## [Ca(H2PO4)(H2O)7]⁺ cation in water, dodecahedral, singlet, ligand bound by 1 phosphoryl O, protonated at phosphoryl O ×2; ligand, in any protonation state: phosphate
B3LYP-D4/C-PCM with no outer waters results
bond length from Ca to the ligand's phosphoryl O: 2.464 Å
shortest bond length from Ca to water: 2.437 Å
longest bond length from Ca to water: 2.562 Å